Task: estimate the HSE06 hybrid DFT result for the point defect v_Si^0 in BaGa3Si (I4mm) (supercell size: 45 atoms).
Answer: electronic density of states near the Fermi level (within about 0.4 eV) 0.252 states/eV per atom

Task: estimate the HSE06 hybrid DFT result for Pt2Al3 (P-3m1).
Answer: electronic density of states near the Fermi level (within about 0.4 eV) 0.158 states/eV per atom

Task: estimate the SG4 result for the point defect v_O^0 (site 2 of 4) in Ba4Nb3O10 (I4/mmm) (supercell size: 34 atoms).
Answer: electronic density of states near the Fermi level (within about 0.4 eV) 0.328 states/eV per atom

Q: What does r²SCAN+SOC give for a neutral N interstitial in Ba2ScP2 (C2/c) (30-atom cell)?
A: The electronic density of states near the Fermi level (within about 0.4 eV) is 0.557 states/eV per atom.

Task: estimate the N12 result for the point defect Bi_Nb (site 1 of 3) in Nb3V2CN4 (P3m1) (1 out of 12).
Answer: electronic density of states near the Fermi level (within about 0.4 eV) 0.417 states/eV per atom

Task: estimate the HSE06 hybrid DFT result for Se substituting for P in Sc6P2S3O (P-1) (1 in 6).
Answer: electronic density of states near the Fermi level (within about 0.4 eV) 0.305 states/eV per atom

Task: estimate the DFT (PBEsol) result for the point defect Cu_Ni in CuAu-type NiPt (1 out of 16).
Answer: electronic density of states near the Fermi level (within about 0.4 eV) 1.483 states/eV per atom, electron spin polarization in an energy window around E_F -31.26 %, total magnetization of the cell 14.85 μB and largest local magnetic moment (spin contribution) 0.740 μB

Q: What does vdW-DF-C09 give for Sc2Ti2Sn2O (I4/mmm)?
A: The electronic density of states near the Fermi level (within about 0.4 eV) is 0.860 states/eV per atom.

Q: What does DFT (PBEsol) give for the point defect H_i^0 in SrY3Zn4 (P4/mmm) (supercell size: 32 atoms)?
A: The electronic density of states near the Fermi level (within about 0.4 eV) is 0.784 states/eV per atom.

Q: What does optB88-vdW give for Mg4Pd9AuP4 (Cm) (dopants far apart)?
A: The electronic density of states near the Fermi level (within about 0.4 eV) is 0.261 states/eV per atom.

Q: What does rev-vdW-DF2 give for Ti2SnS6 (P-31m)?
A: The electronic density of states near the Fermi level (within about 0.4 eV) is 0.231 states/eV per atom, the max. Γ phonon freq. (computed cell) is 353.4 cm⁻¹ and the excess enthalpy over a mechanical mixture of P-3m1 SnS2 and P-3m1 TiS2 is 75.45 meV/atom.

Task: estimate the SCAN+rVV10 result for Y3PtIn5 (P31m).
Answer: electronic density of states near the Fermi level (within about 0.4 eV) 0.273 states/eV per atom

Task: estimate the HSE06 hybrid DFT result for the point defect v_Ge^0 (5-fold site) in Sr2Pt4AlGe3 (P-4m2) (supercell size: 30 atoms).
Answer: electronic density of states near the Fermi level (within about 0.4 eV) 0.391 states/eV per atom

Q: What does r²SCAN+SOC give for the point defect v_Pd^0 in Ca2Pd3Si (R-3m) (supercell size: 24 atoms)?
A: The electronic density of states near the Fermi level (within about 0.4 eV) is 0.341 states/eV per atom.

Q: What does r²SCAN+SOC give for Ta6SnAu (Pm-3)?
A: The electronic density of states near the Fermi level (within about 0.4 eV) is 1.100 states/eV per atom.

Task: estimate the AM05 result for MnAgCuAl (F-43m) (remark: doubtful).
Answer: electronic density of states near the Fermi level (within about 0.4 eV) 0.347 states/eV per atom and electron spin polarization in an energy window around E_F -22.06 %

Q: What does HSE12 give for the point defect Va_Hf^0 in HfNb2V3N6 (P3m1) (supercell size: 48 atoms)?
A: The electronic density of states near the Fermi level (within about 0.4 eV) is 0.185 states/eV per atom.

Task: estimate the HSE06 hybrid DFT result for the point defect Fe_Cu^0 in Sr3Cu2Fe2As4 (P-3m1) (supercell size: 33 atoms) (remark: doubtful: the cells may be in different spin or electronic states, so their differences needn't come from the stated change).
Answer: electronic density of states near the Fermi level (within about 0.4 eV) 0.144 states/eV per atom, electron spin polarization in an energy window around E_F -50.07 % and total magnetization of the cell 26.77 μB

Task: estimate the r²SCAN+D3(BJ)-ATM result for Nb8Ir (Fmmm).
Answer: electronic density of states near the Fermi level (within about 0.4 eV) 0.822 states/eV per atom

Q: What does WC give for the point defect Os_i^0 in YOs2Si2 (I4/mmm) (supercell size: 25 atoms)?
A: The electronic density of states near the Fermi level (within about 0.4 eV) is 0.528 states/eV per atom.

Q: What does DFT (PBEsol) give for Hf5Zn2Ga (I4/mmm) (remark: doubtful: it relaxed to a cell whose proportions differ from the given one's by over 8%)?
A: The electronic density of states near the Fermi level (within about 0.4 eV) is 0.781 states/eV per atom.

Task: estimate the LAK result for a neutral Mg vacancy in MgTi2C (P63/mmc) (32-atom cell).
Answer: electronic density of states near the Fermi level (within about 0.4 eV) 0.640 states/eV per atom

Q: What does r2SCAN meta-GGA give for the point defect Si_C in YMn2Al2C (P4/mmm) (1 out of 4)?
A: The electronic density of states near the Fermi level (within about 0.4 eV) is 0.446 states/eV per atom, the electron spin polarization in an energy window around E_F is -20.59 %, the total magnetization of the cell is 7.824 μB and the largest local magnetic moment (spin contribution) is 2.102 μB.

Task: estimate the TM result for Co2AlGe (P4/mmm).
Answer: electronic density of states near the Fermi level (within about 0.4 eV) 0.512 states/eV per atom

Task: estimate the HSE06 hybrid DFT result for TiNb2Ru6Al3 (Immm).
Answer: electronic density of states near the Fermi level (within about 0.4 eV) 0.375 states/eV per atom

Task: estimate the r²SCAN+SOC result for Pt5Cu7 (C2/m).
Answer: electronic density of states near the Fermi level (within about 0.4 eV) 0.620 states/eV per atom

Task: estimate the DFT (PBEsol) result for Si substituting for As in Y5As3 (P-31m) (1 in 18).
Answer: electronic density of states near the Fermi level (within about 0.4 eV) 0.721 states/eV per atom

Q: What does WC give for Rh substituting for Fe in FeCo2Ga (Fm-3m) (1 in 8)?
A: The electronic density of states near the Fermi level (within about 0.4 eV) is 0.567 states/eV per atom, the electron spin polarization in an energy window around E_F is -16.26 %, the total magnetization of the cell is 37.22 μB and the largest local magnetic moment (spin contribution) is 2.631 μB.

Q: What does r2SCAN meta-GGA give for the point defect Cd_In in LaPd9In2 (P4/mmm) (1 out of 4)?
A: The electronic density of states near the Fermi level (within about 0.4 eV) is 0.648 states/eV per atom.

Task: estimate the vdW-DF2 result for Ag substituting for Mn in tau-MnAl (P4/mmm) (1 in 16).
Answer: electronic density of states near the Fermi level (within about 0.4 eV) 0.635 states/eV per atom, electron spin polarization in an energy window around E_F -29.12 % and largest local magnetic moment (spin contribution) 2.345 μB

Q: What does DFT (PBEsol) give for ordered LaZnSi0.25Ge0.75 (Imm2)?
A: The electronic density of states near the Fermi level (within about 0.4 eV) is 0.610 states/eV per atom, the arithmetic mean of the Voigt and Reuss shear moduli is 58.68 GPa, the VRH-averaged elastic modulus E is 141.8 GPa, the max. Γ phonon freq. (computed cell) is 328.1 cm⁻¹, the excess enthalpy over a mechanical mixture of P63/mmc LaZnSi and P63/mmc LaZnGe is -0.115 meV/atom and the Poisson's ratio (Voigt–Reuss–Hill average) is 0.208.

Q: What does HSE06 hybrid DFT give for SrMgAu2Ga2 (P-3m1) (remark: doubtful)?
A: The electronic density of states near the Fermi level (within about 0.4 eV) is 0.338 states/eV per atom.